Simulation summary

With PET-MAD-S 1.6 (machine-learned potential), we obtain for fluorite-type NiSi2 (-2% uniaxial strain parallel to [110]) (remark: without LO-TO splitting) a top zone-centre optical mode of 353 cm-1.

Calculations on Y6ScAlN8 [C2/m] with PET-MAD-S 1.6+D3(BJ) (machine-learned potential) yield an E_form of -1.92 eV atom⁻¹.

With GGA-PBE, we obtain for monoclinic GeNi2Pt2Si3 [Pm, No. 6] an E_form of -0.52 eV atom⁻¹.

With LDA, we obtain for LiMg2Ge [Fm-3m] a cell volume per atom of 17.8 Å³ per atom.

With r²SCAN, we obtain for half-Heusler PdSbSc [F-43m, No. 216] an orientationally averaged effective hole mass (harmonic average) of 0.266 mₑ, a Voigt–Reuss–Hill shear modulus of 50.95 GPa, an aggregate Young's modulus Y (VRH) of 132.2 GPa, an elastic stiffness c11 of 161.3 GPa and an elastic stiffness c12 of 82.70 GPa.

With r²SCAN, we obtain for hexagonal B2Ta (in the unit cell of MoB2) an elastic stiffness c13 of 271.3 GPa, an elastic stiffness c33 of 475.7 GPa, an elastic stiffness c44 of 249.5 GPa, a Poisson's ratio (Voigt–Reuss–Hill average) of 0.246, a polycrystalline P-wave velocity of 7.256 km/s and a polycrystalline shear wave velocity of 4.211 km/s.

With optB88-vdW, we obtain for LaOH [Fddd] (at 6 GPa) an orientationally averaged effective hole mass (harmonic average) of 1.100 mₑ.

With GGA-PBEsol, we obtain for TiZr4N5 [Immm] a cell volume per atom of 11.4 Å³ per atom.

Calculations on monoclinic MgO3Zn2 [C2/m, No. 12] (under uniaxial strain of +1.6% in the [100] direction, other dimensions fixed) with LDA yield an orientationally averaged effective hole mass (harmonic average) of 1.202 mₑ, a strain energy Es of 2.329 meV/atom and a uniaxial stress (+ tensile, − compressive) of 4.887 GPa.

Calculations on orthorhombic FeH2Sn [Cmmm, No. 65] with GGA-PBE yield a near-Fermi-level density of states (DOS, window half-width ≈ 0.2 eV) of 0.652 states/eV per atom, a DOS spin polarization near EF of -54.36 % and a largest on-site spin moment of 2.091 μ_B.

With mBJ, we obtain for KNaSbNbO6 [F-43m] (-1.5% biaxial strain in the (110) plane) a calculated band-gap energy of 3.30 eV.

With GGA-PBE, we obtain for orthorhombic CoPt3Si8 [Cmmm, No. 65] (+1.5% uniaxial strain parallel to [001]) a maximum first-shell Si–neighbour separation r_max of 2.975 Å and a mean transverse normal strain of -0.540 %.

With PET-OMAD-S+D3(BJ) (machine-learned potential), we obtain for trigonal ordered In0.25Ga0.75Te [P3m1, No. 156] (+0.8% equibiaxial strain in (0001)) a strain energy Es of 0.853 meV/atom and an average in-plane stress (tensile positive) of 0.604 GPa.

With GGA-PBE, we obtain for tetragonal Hf2O8SiTi [I-4m2, No. 119] a CBM effective mass of 1.70 mₑ.

Calculations on tetragonal ordered InAs0.5Sb0.5 [P-4m2, No. 115] (-2.25% equibiaxial strain in (100)) with r²SCAN yield a strain energy Es of 9.796 meV/atom and an average in-plane stress (tensile positive) of -2.241 GPa.

With GGA-PBEsol, we obtain for MgCd3Zn2S6 [P3m1] a cell volume per atom of 22.5 Å³ per atom.

With LDA (VWN), we obtain for a 2D form of MoSe4Ta (in-plane uniaxial ε = +1%, ⊥ shortest lattice translation) a near-Fermi-level density of states (DOS, window half-width ≈ 0.2 eV) of 0.579 states/eV per atom.

Calculations on hexagonal BiPt [P63/mmc, No. 194] (in the unit cell of MnBi) with PET-OMat-S (machine-learned potential) yield a frequency of the lowest Γ-point optical mode (negative values denote imaginary frequencies) of 69.46 cm-1.

Calculations on TlBiSe2 [R-3m] with WC (remark: doubtful: the gap is so narrow that the bands may be crossed or inverted) yield a calculated lowest direct bandgap of 0.130 eV.

Calculations on monoclinic As4LiNaSn4 [P2/m, No. 10] with SCAN yield a near-Fermi-level density of states (DOS, window half-width ≈ 0.2 eV) of 0.276 states/eV per atom.

Calculations on cubic AlCa2Li [Fm-3m, No. 225] with GGA-PBEsol yield a near-Fermi-level density of states (DOS, window half-width ≈ 0.2 eV) of 0.637 states/eV per atom, a mean Fermi velocity ⟨vF⟩ of 3.487 10⁵ m/s, a Drude ħω_p (rms average over x, y and z) of 2.822 eV and a direction-averaged ρλ of 21.07 10⁻¹⁶ Ω m².

Calculations on ZnIn [C2/m] with SCAN (remark: doubtful) yield a mean Fermi velocity ⟨vF⟩ of 14.69 10⁵ m/s.

With r²SCAN, we obtain for 2H-CuInO2 [P63/mmc, No. 194] a calculated lowest direct bandgap of 1.181 eV.

Calculations on cubic LaAlO3 [Pm-3m] (-3% biaxial strain in the (110) plane) with GW (G0W0 from PBEsol) yield a calculated band-gap energy of 4.63 eV. In the lab, unstrained LaAlO3 (perovskite) shows a band gap of 5.6 eV (d-state bandgap).

Calculations on 6H-SZn (initial space group P63mc, form 1) with LDA yield a calculated lowest direct bandgap of 2.229 eV. As measured, it has a band gap of 3.84 eV (6H).

Calculations on In2Ga3AsN4 [P1] (+1.6% uniaxial strain along [001]) with r²SCAN yield an orientationally averaged effective hole mass (harmonic average) of 0.202 mₑ.

With CHGNet 0.3.0 (machine-learned potential), we obtain for cubic O3PbSn [Pm-3m, No. 221] (external pressure of 20 GPa) a Voigt–Reuss–Hill shear modulus of 66.66 GPa, an aggregate Young's modulus Y (VRH) of 183.3 GPa, an elastic stiffness c11 of 400.2 GPa, an elastic stiffness c12 of 165.6 GPa, an elastic stiffness c44 of 44.80 GPa and a Poisson's ratio (Voigt–Reuss–Hill average) of 0.375.

With GGA-PBE, we obtain for Hg4ZnS5 [R3m] (-2.4% biaxial strain in the (10-10) plane, other dimensions held) a strain energy Es of 11.83 meV/atom and an average in-plane stress (tensile positive) of -3.254 GPa.

With r²SCAN+D3(BJ), we obtain for tetragonal O2SnZn [P4/nmm, No. 129] an E_form of -1.34 eV atom⁻¹.

Calculations on trigonal MgNb2O9Sr3 [P-3m1, No. 164] (+0.5% uniaxial strain parallel to [11-20]) with WC (remark: doubtful: it includes the strain energy of another functional's geometry) yield a strain energy Es of 0.928 meV/atom.

With GGA-PBEsol, we obtain for orthorhombic AlCu2InO4 [Imm2, No. 44] (-1% equibiaxial strain in (100)) a maximum first-shell In–neighbour separation r_max of 2.175 Å and a lattice strain Δd/d0 of the (100) planes of 0.899 %.

With GGA-PBE, we obtain for monoclinic ordered Sn0.5Si0.5O2 [C2, No. 5] a CBM effective mass of 0.70 mₑ.